DFT results

transition-state theory on rev-vdW-DF2//r2SCAN+rVV10 predicts that trichloro(cyclopentadienyl)hafnium adsorbed on a full inhibitor layer of butanethiol (bound by BuSH → C4H9S* + ½ H2; 6.1 per nm²) on bare (110) face of tungsten (cell footprint 1.48 nm², gas pressure set to 10 Pa) (remark: not checked against measurements; with estimated vibrations) has a log10 θ_eq of the intact molecule at 250 °C, neglecting reactions of -12.0. transition-state theory on optB88-vdW//r2SCAN+rVV10 gives H2O adsorbed on a full inhibitor layer of pivalic acid (bound by tBuCOOH + OH* → C5H9O2* + H2O; 3.3 per nm²) on amorphous HfO2 with 6.7 OH per nm² (1.19 nm² cell, gas at 10 Pa) (remark: r2SCAN+rVV10 missed its lab check on layers' densities and losses; includes a rearrangement of the surface; one patch of a glass that a learned potential made) a log10 θ_eq of the intact molecule at 250 °C, neglecting reactions of -4.5. transition-state theory on optB88-vdW//r2SCAN+rVV10 gives tricarbonyl(trimethylenemethane)ruthenium adsorbed on a full inhibitor layer of (dimethylamino)dimethyl(octyl)silane (bound by SiMe2(nOct)(NMe2) → SiC12H28N* + ½ H2; 1.9 per nm²), less one molecule per cell, on bare (0001) face of ruthenium (cell footprint 1.57 nm², gas pressure set to 10 Pa) (remark: not checked against measurements; it binds more strongly between the inhibitors; the reference layer relaxed to a lower form; with estimated vibrations) a log10 θ_eq of the intact molecule at 250 °C, neglecting reactions of -9.0. transition-state theory on r2SCAN+rVV10 gives bis(ethylcyclopentadienyl)ruthenium adsorbed on a full inhibitor layer of 1,2-ethanedithiol (bound by ethanedithiol → C2H5S2* + ½ H2; 3.4 per nm²), less one molecule per cell, on bare TiN(100) slab (cell footprint 1.78 nm², gas pressure set to 10 Pa) (remark: not checked against measurements; the reference layer relaxed to a lower form; with estimated vibrations) a log10 θ_eq of the intact molecule at 250 °C, neglecting reactions of -3.2. transition-state theory on optB88-vdW//r2SCAN+rVV10 gives bis(ethylcyclopentadienyl)ruthenium adsorbed on a full inhibitor layer of butanethiol (bound by BuSH → C4H9S* + ½ H2; 5.9 per nm²), less one molecule per cell, on bare (100) face of copper (cell footprint 1.01 nm², gas pressure set to 10 Pa) (remark: not checked against measurements; crowded by its periodic images; the reference layer relaxed to a lower form; with estimated vibrations) a log10 θ_eq of the intact molecule at 250 °C, neglecting reactions of -6.0. transition-state theory on r2SCAN+rVV10 gives H2 adsorbed on methylated amorphous SiO2 (a model of SiOCH), with 2.8 Si-CH3 and 1.4 OH per nm², carrying the product of O-H* + CoCp2 → O-Co(C5H5)* + CpH (1.45 nm² cell, gas at 10 Pa) (remark: not checked against measurements; one patch of a glass that a learned potential made; the precursor's own reaction is doubtful; the slab may have a lower form) a log10 θ_eq of the intact molecule at 250 °C, neglecting reactions of -8.4. transition-state theory on HSE06-D3(BJ)//r2SCAN+rVV10 gives MoO2Cl2 adsorbed on a full inhibitor layer of butylphosphonic acid (bound by BuPO3H2 + OH* → PC4H10O3* + H2O; 1.4 per nm²), less one molecule per cell, on amorphous WO3 with 4.1 OH/nm² (model of the native oxide on W) (cell footprint 1.46 nm², gas pressure set to 10 Pa) (remark: not checked against measurements; one patch of a glass that a learned potential made; with estimated vibrations) a log10 θ_eq of the intact molecule at 400 °C, neglecting reactions of -6.9.